Computed values

CH₂CO adsorbed on the W(110) surface
functional: RPBE//rev-vdW-DF2
remark: the same calculation in rev-vdW-DF2 missed its lab check
adsorption energy ΔE_ads (exothermic negative): -2.02 eV
formation energy w.r.t. CH₄(g) + H₂O(g) + H₂(g): 1.93 eV

CH₃Cl adsorbed on the Ru(0001) surface
functional: rev-vdW-DF2
remark: this method missed its lab check
adsorption energy ΔE_ads (exothermic negative): -0.66 eV
formation energy w.r.t. CH₄(g) + HCl(g) + H₂(g): 0.19 eV

CH₃CHCHC(CH₃)O on the mixed aluminum/rhodium-terminated RhAl (110) surface
functional: r²SCAN+rVV10//rev-vdW-DF2
remark: the same calculation in rev-vdW-DF2 missed its lab check
adsorption energy ΔE_ads (exothermic negative): -1.94 eV
formation energy w.r.t. CH₄(g) + H₂O(g) + H₂(g): 4.14 eV

clean alpha-phase MoO₃(010) substrate after O₃ adsorption, coverage 0.77 × 10¹⁴ cm⁻², molecular state
functional: ωB97M-V//r²SCAN+rVV10
adsorbate binding energy Eb (more negative = stronger binding): -0.21 eV

aniline adsorbed on bare Al(111), coverage 0.91 per nm², intact
functional: r²SCAN+rVV10
remark: this method missed its lab check
adsorbate binding energy Eb (more negative = stronger binding): -0.91 eV

SiH3(NMe2) adsorbed on Si(100)-(2×1), with one NH2 and one H on each dimer, and every NH2 on the same side of the row, coverage 0.85 × 10¹⁴ cm⁻², molecular state
functional: rev-vdW-DF2//r²SCAN+rVV10
remark: not checked against measurements
adsorbate binding energy Eb (more negative = stronger binding): -0.36 eV

N,N'-dimethyl-2,4-pentanediimine (enamine) adsorbed on hydroxylated α-Al2O3(0001), with 15.3 bridging OH per nm², coverage 0.73 × 10¹⁴ cm⁻², molecular state
functional: rev-vdW-DF2//r²SCAN+rVV10
remark: not checked against measurements
adsorbate binding energy Eb (more negative = stronger binding): -0.95 eV

MoCl5 adsorbed on Si-terminated tetragonal MoSi2(112) precovered with 7.3 H per nm², 1.24 nm² cell
functional: rev-vdW-DF2
remark: this method missed its lab check on clean surfaces; the layer rearranges into a higher form than its reference, and a lower one may exist; it may split as it lands
adsorption energy ΔE_ads (exothermic negative): -2.40 eV